Simulation summary

BEEF-vdW gives an Y dopant on a La site (YLa) in LaTa2N4 (space group No. 63) (1 of 6 replaced) (remark: doubtful: it includes the strain energy of another functional's geometry) an energy of substitution of -0.36 eV.
rVV10 gives an I dopant on a Se site (ISe) (site 2 of 4) in 4Hc-TaSe2 (space group No. 186) (1 of 24 replaced) an energy of substitution of -0.04 eV.